Simulation summary

At the rev-vdW-DF2 level, an ordered monolayer of the phosphonic acid C12H27O3P (R-PO(OH)2 → RPO3H* + ½ H2, R = dodecyl) on bare ZrN(100) surface (surface density 3.82 molecules per nm², 2 in each cell) shows a number of gauche torsions along the tails, Ng of 0 per cell, an average number of molecule–surface bonds of 2 per molecule and a mean d(O_mol–Zr_surf) of 2.21 Å.
At the rev-vdW-DF2 level, an ordered monolayer of the thiol C6H5F9S (R-SH → RS* + ½ H2, R = 1H,1H,2H,2H-perfluorohexyl) on bare RuAl(110) surface (surface density 3.19 molecules per nm², 2 in each cell) (remark: r2SCAN+rVV10's magnetism here may be an artefact) shows a number of gauche torsions along the tails, Ng of 0 per cell, an average number of molecule–surface bonds of 2 per molecule and a mean d(S_mol–Ru_surf) of 2.33 Å.
According to rev-vdW-DF2, an ordered monolayer of the amine C10H6F17N (R-NH2 → RNH2*, R = 1H,1H,2H,2H-perfluorodecyl) on clean rutile TiO2(110) (surface density 3.49 molecules per nm², 2 in each cell) (remark: sensitive to the slab's thickness) has a number of gauche torsions along the tails, Ng of 1 per cell, an average number of molecule–surface bonds of 1 per molecule and a mean d(N_mol–Ti_surf) of 2.29 Å.
According to rev-vdW-DF2, an ordered monolayer of the thiol C11H24S (R-SH → RS* + ½ H2, R = undecyl) on bare Ni(111) surface (surface density 5.5 molecules per nm², 2 in each cell) has a number of gauche torsions along the tails, Ng of 0 per cell, an average number of molecule–surface bonds of 3 per molecule and a mean d(S_mol–Ni_surf) of 2.27 Å.